Computed values

At the PBEsol on rescaled r2SCAN geometries level, B trapped at a vacancy in Ir in Fm-3m (vacancies in equilibrium, under 1 bar each of B2H6 and H2, if no compound forms) (remark: not checked against measurements) shows a log10 of the boron solubility (atoms per host atom) at 100 °C of -14.4 and a log10 of the boron solubility (atoms per host atom) at 400 °C of -5.3.
According to DFT-r2SCAN, boron in an interstitial position in titanium nitride (TiN) in Fm3̄m (under 1 bar each of B2H6 and H2, if no compound forms) (remark: not checked against measurements) has a log10 of the boron solubility (atoms per host atom) at 100 °C of -66.0, a log10 of the boron solubility (atoms per host atom) at 400 °C of -34.1 and a log10 of the boron solubility (atoms per host atom) at 800 °C of -19.2.
At the PBEsol on rescaled r2SCAN geometries level, boron in an interstitial position in rhodium aluminide (RhAl) in Pm3̄m (under 1 bar each of B2H6 and H2, if no compound forms) (remark: not checked against measurements) shows a log10 of the boron solubility (atoms per host atom) at 100 °C of -45.4, a log10 of the boron solubility (atoms per host atom) at 400 °C of -22.8 and a log10 of the boron solubility (atoms per host atom) at 800 °C of -12.3.
According to PBEsol on rescaled r2SCAN geometries, boron in an interstitial position in titanium (Ti) in P6₃/mmc (under 1 bar each of B2H6 and H2, if no compound forms) (remark: the same calculation in r2SCAN missed its lab check on heats of solution; beyond the dilute limit, so only a formal value) has a log10 of the boron solubility (atoms per host atom) at 100 °C of 9.6, a log10 of the boron solubility (atoms per host atom) at 400 °C of 7.6 and a log10 of the boron solubility (atoms per host atom) at 800 °C of 6.8.